DFT results

We ran PBEsol on HSE06 geometries on a vacancy of C next to a vacancy of Si in 4H-SiC in P63mc (4H polytype, charge -3, spin 1/2, on the hexagonal site of C and the quasi-cubic site of Si, about Cs symmetry) and found that its total net spin on carbon atoms is 0.30 electrons and its total net spin on silicon atoms is 0.70 electrons.